Computed values

At the rVV10 level, Cu(Te) (site 3 of 3) in monoclinic As2Te3 (1 in 18) shows a computed E_gap (HOMO-LUMO) of 0.000 eV.
According to DFT (PBEsol), the antiferroelectric NaCN (001) surface (14.6 Å film) has a specific surface energy of 0.48 J/m².
According to HSE06 hybrid DFT, Si(O) (next to 1 Ge) in Bi2Ge3O9 (P6_3/m) (1 in 18) has a computed largest energy gap near the Fermi level of 2.257 eV and a computed E_gap (HOMO-LUMO) of 2.257 eV.
At the r2SCAN meta-GGA level, Ca2Cu2AsSb (P-6m2) shows a computed bandgap of 0.00 eV.
At the DFT-LDA level, V(Ga)^{0} (4-fold site) in zinc gallium oxide ZnGa5O8 (I-4m2) (28-atom cell) shows a DOS near EF (about ±0.4 eV) of 0.330 states/eV per atom.
At the HSE06 hybrid DFT level, Ca(Sn) in cadmium tin oxide Cd2SnO4 (Pbam) (1 in 4) (remark: doubtful) shows a total magnetization of the cell of 0.499 μ_B and a highest spin magnetic moment among all atomic sites of 0.115 μ_B.
According to DFT (PBEsol), Lu(La) (12-fold site) in intermetallic La5Ag2Sn (I4/mcm) (1 in 20) has a DOS near EF (about ±0.4 eV) of 1.284 states/eV per atom.
According to HSE06 hybrid DFT, Ru(Rh) (4-fold site) in strontium rhodium silver antimonide Sr2Rh3AgSb4 (P-4m2) (16.7% Ru) has a DOS near EF (about ±0.4 eV) of 0.396 states/eV per atom, a spin polarisation in the vicinity of the Fermi level of -1.39 % and a highest spin magnetic moment among all atomic sites of 1.321 μ_B.
According to r2SCAN meta-GGA, the palladium selenide Pd3Se (P1) has a unit-cell parameter a of 4.891 Å, a b of 7.624 Å and a unit-cell edge length c of 7.624 Å.
At the r2SCAN meta-GGA level, Fe substituting for Mn in CaMnF6 (Fm-3m) (1 in 4) shows a substitutional energy of 2.86 eV.
According to mBEEF, V(Si)^{0} (6-fold site) in iron silicide Fe2Si3 (P-3m1) (30-atom cell) has a DOS near EF (about ±0.4 eV) of 0.535 states/eV per atom, a spin polarisation in the vicinity of the Fermi level of -3.48 % and a highest spin magnetic moment among all atomic sites of 1.305 μ_B.
At the r2SCAN meta-GGA level, Hg(Al) (10-fold site) in intermetallic Pd7Al3 (P-1) (1 in 9) shows a unit-cell parameter a of 4.092 Å, a b of 5.437 Å, a unit-cell edge length c of 7.139 Å, an average of the 10 shortest interatomic distances from the doping site of 2.752 Å and a per-atom volume change ΔV/V0 of 1.898 %.
At the r2SCAN+rVV10 level, In(Ba)^{0} (site 2 of 2) in barium indium tungsten oxide Ba3In2WO9 (P-3m1) (45-atom cell, from the pure elements) shows an E_form of 5.19 eV.
At the HSE06 hybrid DFT level, the intermetallic Pt8Ag (0001) surface (P-31m) (6.8 Å film) shows a DOS near EF (about ±0.2 eV) of 1.061 states/eV per atom.
According to DFT (PBEsol), In(Sn) in intermetallic CrRh2Sn (I4/mmm) (1 in 8) has a unit-cell parameter a of 4.037 Å, a unit-cell edge length c of 7.218 Å, an average of the 12 shortest interatomic distances from the doping site of 2.760 Å and a per-atom volume change ΔV/V0 of -0.046 %.
At the PET-MAD-S 1.6 (machine-learned potential) level, the (100) facet of francium thallium chloride FrTl2Cl3 (I4/mmm) (9.4 Å film) shows a specific surface energy of 0.14 J/m².
At the DFT (PBEsol) level, VSiSb (P4/nmm) (remark: without LO-TO splitting) shows a highest Γ-point phonon frequency of 400 cm-1.
At the HSE06 hybrid DFT level, the (11-20) facet of magnesium titanium carbide MgTi2C (R3m) (9.2 Å film) shows a WF of 3.32 eV.
At the DFT (PBEsol) level, Ga(As) in platinum palladium arsenide PtPd5As (P4/mmm) (1 in 4) shows a substitutional energy of -0.18 eV.
At the DFT (PBEsol) level, C(i)^{0} in SnSi6C7 (R3) (28-atom cell, from the pure elements) shows an E_form of 5.58 eV.
According to DFT (PBEsol), Ge(Ti)^{0} in yttrium titanium germanide YTiGe (I4/mmm) (30-atom cell) has a DOS near EF (about ±0.4 eV) of 1.122 states/eV per atom, a spin polarisation in the vicinity of the Fermi level of -1.17 %, a total magnetization of the cell of 5.832 μ_B and a highest spin magnetic moment among all atomic sites of 0.458 μ_B.
At the SevenNet-0 (machine-learned potential) level, the intermetallic Ba3AuAg3 (100) surface (C2/m) (11.2 Å film) shows a specific surface energy of 0.25 J/m².
According to MACE-MPA-0+D3(BJ) (machine-learned potential), In3Ga3P2Sb4 (C222) has an elastic-constant Debye temperature TD of 227.9 K.
At the HSE06 hybrid DFT level, Ge(As) (site 2 of 2) in In3N2As (P3m1) (1 in 6) shows a computed E_gap (HOMO-LUMO) of 0.000 eV.